Calculated properties

| Crystal | Symmetry | System | Functional | Remark | Result | measured |
|---|---|---|---|---|---|---|
| La4PdO7 | C2/m | (100) surface | r2SCAN meta-GGA | - | surface energy 1.02 J/m2 | - |
| Zr₄Be₂Si₂C₇ | P-3m1 | - | r2SCAN meta-GGA | - | energy of formation -0.41 eV/atom | - |
| Ti₄Ir₂C₃ | P-3m1 | - | r2SCAN meta-GGA | - | bulk modulus 250 GPa | - |
| Be₂SiS₄ | I-4 | substitutional Li impurity at the Be site (LiBe) | the study of a defect (r2SCAN+rVV10, against HSE06's band edges, with one trapped carrier's self-interaction removed) | - | defect's formation energy in mid-gap, under the growth that favours it 0.19 eV | - |
| Li₂PtSn(110) surface | F-43m | - | r2SCAN+rVV10 | - | surface energy 1.07 J/m2 | - |
| CaZrTeO6 | P312 | - | r2SCAN meta-GGA | - | density 4.78 g/cm³; energy above competing phases 43 meV/atom; cohesive energy 5.52 eV/atom | - |
| NbAu2 | I4/mmm | - | r2SCAN meta-GGA | - | net moment 0.00 μB/atom | - |
| LiYO₂(10-17) surface | R-3m | - | r2SCAN meta-GGA | perhaps lowered by a distortion | surface energy 0.75 J/m2 | - |
| CsTa₂₅Te₆Se₄ | P4 | - | r2SCAN+rVV10 | - | energy of formation -0.32 eV/atom | - |
| Ag₂BeSiO₄ | I-42d | - | HSE06 hybrid DFT | - | calculated least direct gap 3.12 eV; calculated band gap with spin-orbit coupling 3.11 eV | - |
| MgIr₂PtGe₂ | Pnma | - | r2SCAN meta-GGA | - | energy of formation -0.40 eV/atom | - |
| Tl₂WO₆ | P2/c | - | r2SCAN meta-GGA | - | Fröhlich coupling α of the electrons 1.36; binding of the electrons' large polaron 71.8 meV; mass of the electrons' large polaron 0.505 mₑ; electronic permittivity behind the polarons 6.20; static permittivity behind the polarons 27.0; mean energy of the longitudinal polar phonons 52 meV | - |
| Lu₆Os₆Ga₁₆Si | Fm-3m | He at an interstitial site (Heᵢ) | MS2 | - | change of the cell's net moment with one He atom added 0.00 μB | - |
| BiRhS(201) surface | P2₁3 | - | r2SCAN meta-GGA | - | surface energy 1.11 J/m2 | - |
| CuReO4 | Fd-3m | - | r2SCAN meta-GGA | - | density 6.54 g/cm³; cohesive energy 5.19 eV/atom | CuReO4 (phase not stated): density = 5.7 g/cm³ |
| AcPS | Pnma | - | HSE06 hybrid DFT | - | calculated least direct gap 1.27 eV; calculated band gap with spin-orbit coupling 0.88 eV | - |
| InTh5Te4 | Pmma | (115) surface | r2SCAN+rVV10 | - | surface energy 1.05 J/m2 | - |
| Sc2NbGaC2 | P63/mmc | - | r2SCAN meta-GGA | - | density 5.22 g/cm³; energy above competing phases -1 meV/atom; cohesive energy 6.17 eV/atom; states at Fermi level 0.31 per eV per atom | - |
| HfOSe | P2₁3 | - | HSE06 hybrid DFT | - | calculated least direct gap 4.16 eV; calculated band gap with spin-orbit coupling 3.19 eV | - |
| ScHf₂N₃(10-12) surface | P-3m1 | - | r2SCAN meta-GGA | - | work function 1.93 eV | - |
| PtGe₂Se₆ | C2/m | neutral vacancy on the Se sublattice (VSe), Se-rich | r2SCAN+D4 | - | defect formation energy 1.33 eV | - |
| bismuth(III) oxide | Fd-3m | - | DD-RSH-CAM with spin-orbit coupling | - | calculated band gap 4.28 eV | Bi2O3 (α): band gap = 2.85 eV (indirect) |
| CrFeSn₄ | I422 | - | r2SCAN meta-GGA | - | shear modulus 50 GPa; Young's modulus 121 GPa | - |
| CsTa₉GaTe₄(001) surface | P4/mmm | - | r2SCAN meta-GGA | on (001), next to Cs and Ta | energy of H2's fragments side by side in r2SCAN 1.55 eV | - |
| La2Zr2O7 | Fd-3m | - | BEEF-vdW | - | density 5.88 g/cm³; energy above competing phases -53 meV/atom | density = 6 g/cm³ (pyrochlore, theoretical density from XRD lattice parameter, X-ray diffraction) |
| Mg₈Cd₈Zn₁₅SiTe₃₂ | P-4 | - | HSEsol | - | volume 30.9 Å³/atom | - |
| Rb₂Si₄O₉ | P-1 | - | MS2 | - | volume 16.7 Å³/atom | - |
| MnCo₂Rh₆ | P-31m | - | r2SCAN meta-GGA | - | largest atomic moment 3.61 μB; magnetisation 0.18 T; size of the spin polarisation at Fermi level 5 %; lead of parallel spins over the best other order -45 meV per magnetic atom | - |
| MgHf₃O | Pm-3m | - | r2SCAN+rVV10 | - | volume 17.5 Å³/atom | - |
| GaAl₅O₉ | P-3 | - | r2SCAN meta-GGA | - | shear modulus 151 GPa; Young's modulus 378 GPa | - |
| BaThRh₂ | P-6m2 | - | r2SCAN meta-GGA | - | net moment 0.00 μB/atom | - |
| Na₃Cu₉P₄S₁₆ | P-4m2 | - | HSE06 hybrid DFT | - | net moment 0.00 μB/atom | - |